Calculated properties

MgZn₃Se₃Te in P3m1, No. 156, Bi_{Te} defect, 1-in-4 replacement by optB88-vdW (remark: doubtful: it includes the strain energy of another functional's geometry) → substitution energy 1.78 eV
Au₅Ga₂Sn₂ in P1̄, No. 2 by DFT-PBEsol → calculated energy band gap 0.00 eV
TlHgInBrCl₅ in P1, No. 1 by DFT-PBEsol → formation enthalpy -0.93 eV/atom
Cu₂Al₅ in I4/mmm, No. 139, (101) slab, 8.3 Å thick by HSEsol (remark: doubtful: it includes the strain energy of another functional's geometry) → surface energy σ 1.29 J m⁻²